When Mo<sub>W</sub> in HfW<sub>4</sub>O<sub>12</sub> (I4/mmm) (1 in 16) is calculated with SG4 (remark: doubtful: it includes the strain energy of another functional's geometry), the substitution energy E<sub>sub</sub> is 0.1 eV.

When InAl<sub>4</sub>As<sub>3</sub>Sb<sub>2</sub> (Imm2) is calculated with r2SCAN, the atomic volume is 27 Å^3/atom.

We ran r2SCAN on Ag<sub>Rh</sub> (site 1 of 2) in SrRh<sub>2</sub> (P6<sub>3</sub>/mmc) (12.5% Ag) and found that its lattice parameter a is 5.455 Å, its lattice parameter c is 9.070 Å, its mean distance between the dopant and its 6 nearest neighbours is 2.847 Å and its volume change per atom is 2.801 %.

When ZrRu<sub>2</sub>Si<sub>2</sub> (I4/mmm) is calculated with PBEsol, the bulk modulus K is 203 GPa.

When the (100) surface of HfZrSn (P4/nmm) (6.1 Å film) is calculated with N12, the electronic density of states near the Fermi level (within about 0.2 eV) is 1.630 states/eV per atom.

We ran HSE06 on VSn<sub>2</sub> (I4/mcm) and found that its computed E<sub>gap</sub> is 0.0 eV.

When Sr<sub>La</sub> in Ca<sub>2</sub>LaAl<sub>9</sub> (R-3m) (1 in 4) is calculated with vdW-DF3-opt2 (remark: doubtful: it includes the strain energy of another functional's geometry), the substitution energy E<sub>sub</sub> is 0.7 eV.

When the (11-20) surface of Gd2CCl (R-3m) (5.5 Å film) is calculated with r2SCAN, the surface energy γ is 1.2 J m⁻².

We ran r2SCAN on V<sub>Ag</sub><sup>×</sup> in a sheet of AgBrCl (36-atom cell) and found that its vacuum work function is 6.8 eV.

When the Sc<sub>5</sub>Ga<sub>2</sub>N<sub>7</sub>(001) surface (C2/m) (13.7 Å film) is calculated with r2SCAN, the surface energy γ is 2.1 J m⁻².

We ran PBEsol on TiNbCAs (P-3m1) (remark: without LO-TO splitting) and found that its highest-frequency Γ mode without LO–TO splitting is 640 cm^-1.

When CaCdCu<sub>4</sub>O<sub>6</sub> (Pmm2) is calculated with r2SCAN, the average nearest-neighbor distance around Cd (CN = 6) is 2.363 Å.

When the HgZn<sub>2</sub>SSe<sub>2</sub>(100) surface (I-4m2) (4.0 Å film) is calculated with PBEsol, the surface energy γ is 0.3 J m⁻².

We ran r2SCAN on Cr<sub>V</sub> in VNiGe (P6<sub>3</sub>mc) (1 in 12) (remark: doubtful) and found that its maximum atom-resolved spin moment is 3.193 μB.

When the Ba<sub>4</sub>Zn<sub>2</sub>In(11-20) surface (R-3m) (8.6 Å film) is calculated with HISS, the electronic density of states near the Fermi level (within about 0.2 eV) is 0.713 states/eV per atom.

When the (001) surface of LiAs (P21/c) (9.4 Å film) is calculated with WC, the conduction band minimum below the vacuum level is 3.0 eV.

We ran PBEsol on V<sub>Nb</sub><sup>×</sup> (next to 3 Nb and 5 Ta) in Ta<sub>6</sub>Nb<sub>5</sub> (C2/m) (33-atom cell, Ta-rich) and found that its formation energy E<sub>f</sub> is 3.1 eV.

When the Sr<sub>3</sub>In<sub>4</sub>Ge<sub>2</sub>(110) surface (C2/m) (4.3 Å film) is calculated with HSE06, the vacuum work function is 3.0 eV.

When beta-cristobalite SiO<sub>2</sub> (I-42d) is calculated with DD-r²SCANH, the computed width of the largest electronic gap close to E<sub>F</sub> is 10.75 eV and the computed HOMO-LUMO gap is 10.75 eV. Measurements on SiO2 (phase not stated) find a band gap of 9.0 eV (300 K).

When HfTi3Mo2C4N2 (C2) is calculated with r²SCAN+SOC (remark: doubtful: it includes the strain energy of another functional's geometry), the ΔE<sub>f</sub> is -1.0 eV atom⁻¹.

We ran MACE-MPA-0 (machine-learned potential) on V<sub>Ca</sub><sup>×</sup> in Na<sub>3</sub>Ca<sub>3</sub>InP<sub>4</sub> (P6<sub>3</sub>mc) (44-atom cell, from the pure elements) and found that its formation energy E<sub>f</sub> is 2.8 eV.

We ran SevenNet-l3i5 (machine-learned potential) on a neutral As-on-P antisite (site 1 of 2) in In2PAs (Cm) (32-atom cell, from the pure elements) and found that its formation energy E<sub>f</sub> is 0.0 eV.

We ran HSE06 on Ba<sub>3</sub>La<sub>3</sub>AsP<sub>2</sub>Se<sub>3</sub> (Cm) and found that its bulk modulus K is 53 GPa.

We ran r2SCAN on the (010) surface of Ta3NbV (C2/m) (4.5 Å film) and found that its average nearest-neighbor distance ⟨d<sub>NN</sub>⟩ is 2.591 Å, its z<sub>max</sub> − z<sub>min</sub> of the slab's atomic positions is 2.439 Å and its minimum interatomic distance is 2.517 Å.

When Pb<sub>3</sub>CdS<sub>2</sub>Se<sub>2</sub> (R-3m) is calculated with PET-OMat-S (machine-learned potential), the min. optical phonon freq. at Γ (imag. as negative) is 29.37 cm^-1.

When Co<sub>Al</sub> in WAlO<sub>4</sub> (C2/m) (12.5% Co) is calculated with r2SCAN (remark: doubtful: the cells may differ in a second way, such as a distortion that only some of them made, so their differences needn't come from the stated change), the lattice parameter a is 9.149 Å, the unit-cell parameter b is 5.695 Å, the lattice parameter c is 4.575 Å, the mean distance between the dopant and its 6 nearest neighbours is 1.883 Å and the volume change per atom is 0.262 %.

We ran vdW-DF-cx on CuTi<sub>2</sub>O<sub>5</sub> (C2/c) (remark: doubtful: the run may have ended in a false, metastable or unconverged electronic or spin state) and found that its maximum atom-resolved spin moment is 0.001 μB.

We ran LDA on Zn<sub>Ti</sub><sup>×</sup> in ZnTiF<sub>6</sub> (Fm-3m) (32-atom cell) (remark: doubtful: the moment doesn't fit the electron count, so bands are partly filled on this k-mesh) and found that its cell spin magnetic moment is 0.518 μB and its maximum atom-resolved spin moment is 0.064 μB.

When Ba<sub>2</sub>Pd<sub>4</sub>AuSn<sub>3</sub> (P-4m2) is calculated with PBEsol (remark: doubtful: it relaxed to a cell whose proportions differ from the given one's by over 8%), the electronic density of states near the Fermi level (within about 0.4 eV) is 0.536 states/eV per atom.

We ran r²SCAN+rVV10 on Vac<sub>Mo</sub><sup>×</sup> (site 2 of 2) in Mo<sub>2</sub>V<sub>2</sub>S<sub>7</sub>Se (P3m1) (36-atom cell) and found that its electronic density of states near the Fermi level (within about 0.4 eV) is 0.199 states/eV per atom, its spin polarization near E<sub>F</sub> is -42.09 %, its cell spin magnetic moment is 5.795 μB and its maximum atom-resolved spin moment is 0.956 μB.

We ran MS1 on the (100) surface of Sr4Au2N (I4/mmm) (7.6 Å film) and found that its vacuum work function is 2.5 eV.

When the TiCo(010) surface (Pnma) (10.2 Å film) is calculated with HSE06 (remark: doubtful: it includes the strain energy of another functional's geometry), the surface energy γ is 2.4 J m⁻².